Calculated properties

With DFT (r2SCAN), we obtain for Fe2Co3Pt4 (C2/m) a states at Fermi level with spin-orbit coupling of 0.54 per eV per atom and a cohesive energy with spin-orbit coupling of 5.06 eV/atom.
Calculations on C<sub>6</sub>H<sub>3</sub>N<sub>2</sub>SBr (P-1, no. 2) with r2SCAN+rVV10 yield an energy above hull of 332 meV/atom, a cohesive energy of 5.07 eV/atom and a density of 2.18 g/cm³.
With DFT (r2SCAN), we obtain for Y<sub>2</sub>TaMnSi<sub>2</sub> (P-4m2, no. 115) a field gradient Vzz (Y) of -1.78 ×10²¹ V/m², a field gradient's asymmetry (Y) of 0.87, a field gradient Vzz (Ta) of -6.26 ×10²¹ V/m², a field gradient's asymmetry (Ta) of 0.00, a quadrupole coupling size (Ta) of 480 MHz and a highest NQR line (Ta) of 103 MHz.
Calculations on CsMn2O4 (Pmmn) with r2SCAN+U yield an electrons per atom (filled shells, Cs 5p) of 5.9, a band centre from the valence band top (filled shells, Cs 5p) of -8.55 eV, an electrons per atom (filled shells, Mn 3d) of 4.8, a band centre from the valence band top (filled shells, Mn 3d) of -4.49 eV, an electrons per atom (filled shells, O 2p) of 5.0 and a band centre from the valence band top (filled shells, O 2p) of -3.77 eV.
Calculations on Fe<sub>6</sub>CoIr (P4/mmm, no. 123) with DFT (r2SCAN) yield a log moment slope with log volume of 0.41 and a hydrostatic bulk modulus of 210 GPa.
With r2SCAN+U, we obtain for KMn(HCO2)3 (C2/c) a hole mass (at 4° from c) of 12 m_e and a hole mass (along b) of 50 m_e.
Calculations on Cs<sub>2</sub>MoBr<sub>5</sub>Cl (Fmm2, no. 42) with r2SCAN+U+rVV10 yield a mean electron mass of 1.90 m_e.
Calculations on V4O3F9 (P1) with r2SCAN+U yield an elastic constant (C44) of 65.8 GPa, an elastic constant (C55) of 78.0 GPa, an elastic constant (C66) of 40.0 GPa, an elastic constant (C14) of -40.6 GPa, an elastic constant (C15) of 2.1 GPa and an elastic constant (C16) of -0.4 GPa.
Calculations on Ba<sub>2</sub>InGa<sub>2</sub>Sb<sub>4</sub> (C2/m, no. 12) with r2SCAN+rVV10 yield a field gradient Vzz (Ba) of -1.68 ×10²¹ V/m², a field gradient's asymmetry (Ba) of 0.68, a quadrupole coupling size (Ba) of 9.58 MHz, a highest NQR line (Ba) of 5.15 MHz, a field gradient Vzz (In) of 3.58 ×10²¹ V/m² and a field gradient's asymmetry (In) of 0.10.
With DFT (r2SCAN), we obtain for Ba<sub>6</sub>Ti<sub>5</sub>OS<sub>15</sub> (C222<sub>1</sub>, no. 20) a hole mass (along a) of 0.83 m_e, a hole mass (along c) of 2.0 m_e and a hole mass (along b) of 7.9 m_e.
With DFT (r2SCAN), we obtain for ordered CuTe<sub>0.5</sub>Se<sub>1.5</sub> (Cc, no. 9) an elastic constant (C46) of -8.1 GPa.
With DFT (r2SCAN), we obtain for BaPdZnGa<sub>2</sub> (I-4m2, no. 119) a mean Bader charge (Ba) of 1.26 e, a mean Bader charge (Pd) of -0.76 e, a mean Bader charge (Zn) of -0.16 e and a mean Bader charge (Ga) of -0.17 e.
With r2SCAN+rVV10, we obtain for BiF<sub>3</sub> (Cmcm, no. 63) a field gradient Vzz (Bi) of -11.6 ×10²¹ V/m², a field gradient's asymmetry (Bi) of 0.38, a quadrupole coupling size (Bi) of 118 MHz and a highest NQR line (Bi) of 19.5 MHz.
With DFT (r2SCAN), we obtain for SrScAg<sub>2</sub> (P4/mmm, no. 123) an interband ε2 (3 eV) of 6.3 and an interband ε2 (5 eV) of 4.7.
With DFT (r2SCAN), we obtain for Sc5Ru4Pd (P4/mmm) an electrons per atom (filled shells, Sc 3d) of 1.8, a band centre from the Fermi level (filled shells, Sc 3d) of -1.89 eV, an electrons per atom (filled shells, Ru 4d) of 7.6, a band centre from the Fermi level (filled shells, Ru 4d) of -1.71 eV, an electrons per atom (filled shells, Pd 4d) of 9.3 and a band centre from the Fermi level (filled shells, Pd 4d) of -3.53 eV.
Calculations on Rb<sub>2</sub>PbZnF<sub>6</sub> (Fm-3m, no. 225) with r2SCAN shifted to the HSE06 gap yield an onset of direct absorption at 10 per μm of 6.30 eV, a direct absorption at 589 nm of 0.00 per μm and an efficiency of an ideal solar cell 0.5 μm thick by direct absorption of 0.0 %.
Calculations on C8H8Br2N4O2Re (C2/c) with r2SCAN+rVV10 yield a mean electron mass of 11.00 m_e.
With DFT (r2SCAN), we obtain for Li<sub>2</sub>CdUS<sub>4</sub> (P2/m, no. 10) an electrons per atom (filled shells, Cd 4d) of 10, a band centre from the valence band top (filled shells, Cd 4d) of -8.96 eV, an electrons per atom (filled shells, U 6d) of 2.4, an electrons per atom (filled shells, U 5f) of 2.9, a band centre from the valence band top (filled shells, U 5f) of -1.16 eV and an electrons per atom (filled shells, S 3p) of 4.8.
With DFT (r2SCAN), we obtain for La<sub>2</sub>MgRh<sub>4</sub>Ga<sub>3</sub> (P-4m2, no. 115) a states at the Fermi level of 0.43 per eV per atom.
With DFT (r2SCAN), we obtain for Cu<sub>4</sub>Al (P2<sub>1</sub>/m, no. 11) a states at the Fermi level per eV per atom of its element (Cu 3d) of 0.090 and a states at the Fermi level per eV per atom of its element (Al 3p) of 0.42.
With DFT (r2SCAN), we obtain for La<sub>2</sub>Ir<sub>4</sub>InSn<sub>3</sub> (P-4m2, no. 115) a reflectance (450 nm) of 49 %, a reflectance (550 nm) of 50 %, a reflectance (633 nm) of 49 % and a reflectance (650 nm) of 49 %.
With r2SCAN+rVV10, we obtain for LaAgBiSb (P4/nmm, no. 129) a bulk modulus of 65 GPa.
With DFT (r2SCAN), we obtain for YPd2Sn (P21/m) an electrons per atom (filled shells, Y 4d) of 2.0, a band centre from the Fermi level (filled shells, Y 4d) of -2.78 eV, an electrons per atom (filled shells, Pd 4d) of 9.3, a band centre from the Fermi level (filled shells, Pd 4d) of -3.25 eV, an electrons per atom (filled shells, Sn 5s) of 1.3 and a band centre from the Fermi level (filled shells, Sn 5s) of -7.96 eV.
With DFT (r2SCAN), we obtain for Ag5Al (Pmmn) an absorption of a small sphere in water (400 to 700 nm) of 27 μm²/μm³ and an absorption of a small sphere in water (700 to 1350 nm) of 0.99 μm²/μm³.
With DFT (r2SCAN), we obtain for ScZr2Al (I4/mmm) a reflectance (450 nm) of 58 %, a reflectance (550 nm) of 58 %, a reflectance (633 nm) of 61 % and a reflectance (650 nm) of 60 %.
Calculations on Ni<sub>9</sub>Sn<sub>2</sub>Ge (P4/mmm, no. 123) with hybrid DFT (HSE06) yield a computed band gap of 0.00 eV.
Calculations on BaCo<sub>2</sub>AsP (I4mm, no. 107) with DFT (r2SCAN) yield an electrons per atom (filled shells, As 4p) of 4.1, a band centre from the Fermi level (filled shells, As 4p) of -3.95 eV, an electrons per atom (filled shells, P 3p) of 4.0 and a band centre from the Fermi level (filled shells, P 3p) of -4.26 eV.
With DFT (r2SCAN), we obtain for SrZrPd<sub>2</sub>Sb<sub>2</sub> (P-3m1, no. 164) an absorption of a small sphere in water (400 to 700 nm) of 11 μm²/μm³ and an absorption of a small sphere in water (700 to 1350 nm) of 4.2 μm²/μm³.
Calculations on Sr<sub>2</sub>Pd<sub>4</sub>Zn<sub>5</sub> (Fmmm, no. 69) with DFT (r2SCAN) yield a volume of 19.5 Å³/atom.
With r2SCAN+rVV10, we obtain for InBrF<sub>2</sub> (C2/m, no. 12) an energy above hull of 66 meV/atom, a cohesive energy of 3.64 eV/atom and a density of 4.68 g/cm³.
Calculations on CrAsO<sub>4</sub> (I4<sub>1</sub>md, no. 109) with r2SCAN+U yield a field gradient Vzz (Cr) of 2.58 ×10²¹ V/m², a field gradient's asymmetry (Cr) of 0.63, a quadrupole coupling size (Cr) of 9.35 MHz, a highest NQR line (Cr) of 4.97 MHz, a field gradient Vzz (As) of 10.9 ×10²¹ V/m² and a field gradient's asymmetry (As) of 0.05.
Calculations on ordered Mg<sub>0.5</sub>Zn<sub>0.5</sub>S (Pmn2<sub>1</sub>, no. 31) with r2SCAN shifted to the HSE06 gap yield an onset of direct absorption at 1 per μm of 3.94 eV, a computed onset above band gap of 0.04 eV, an onset of direct absorption at 10 per μm of 4.83 eV, a direct absorption at 589 nm of 0.00 per μm and an efficiency of an ideal solar cell 0.5 μm thick by direct absorption of 0.1 %.